Formula	Space group	System	Method	Result
LaAuO2	R-3m	at 12 GPa	DFT-r2SCAN	lowest optical phonon at the zone centre (negative if imaginary) 82.01 cm⁻¹; mean electronic relative permittivity 5.073; long-wavelength refractive index (mean over directions) 2.252; birefringence (extraordinary less ordinary index) -0.084
CaTlSeI	R3m	-	DFT (LDA)	bulk modulus 29 GPa